[LDA] alpha-osmium tetraphosphide (space group P21/c, no. 14): calculated band-gap energy = 0.50 eV [measured: band gap 0.4 eV (r, CdP4 type, powder, 300 to 500 K, thermal gap, twice the resistivity activation energy, resistivity vs temperature)]
[HSE] ScTi3 (space group P63/mmc, no. 194): calculated band-gap energy = 0.00 eV
[GGA-PBEsol] Pd3Ag2AuO6 (space group P2/m, no. 10): calculated band-gap energy = 0.00 eV
[HISS] ordered In0.6Al0.4As0.6Sb0.4 (space group R3m, no. 160): calculated band-gap energy = 0.50 eV
[HSE] ZrTi2AlB (space group P4/mmm, no. 123): calculated band-gap energy = 0.00 eV
[HSE] RhPt3 (space group Pm-3m, no. 221): calculated band-gap energy = 0.00 eV
[AM05] ScFeO3 (space group Amm2, no. 38) (remark: not the ground state): calculated band-gap energy = 0.00 eV
[HSE03] B2 RhAl (space group Pm-3m), -2% biaxial strain in the (110) plane: calculated band-gap energy = 0.00 eV
[vdW-DF-cx] InAl5P3Bi3 (space group P3m1, no. 156): calculated band-gap energy = 0.00 eV
[LDA] LiAgTe (space group P-6m2, no. 187): calculated band-gap energy = 0.00 eV
[r2SCAN+D3(BJ)] yuanjiangite (AuSn), +3% uniaxial strain parallel to [1-100]: calculated band-gap energy = 0.00 eV [measured: unstrained AuSn (B8_1, P63/mmc): band gap 0 eV (a metal, no gap)]
[r2SCAN+SOC] Cu3GeN (space group Pm-3m, no. 221): calculated band-gap energy = 0.00 eV
[HSE] LiTaIrGa (space group F-43m, no. 216), lattice fixed to that of LiTaIrAl: calculated band-gap energy = 1.47 eV
[r²SCAN] ordered Mg0.25Cd0.75S (space group P3m1, no. 156): calculated band-gap energy = 1.98 eV
[HSE] Cs2AgBiBr6 (space group Fm-3m), +1% biaxial strain in the (001) plane: calculated band-gap energy = 2.18 eV [measured: unstrained Cs2AgBiBr6 (double perovskite, Fm-3m): band gap 1.95 eV]
[LDA] ordered YIn1.5Ga1.5N4 (space group P3m1, no. 156), lattice fixed to that of Sc2In3Ga3N8: calculated band-gap energy = 0.81 eV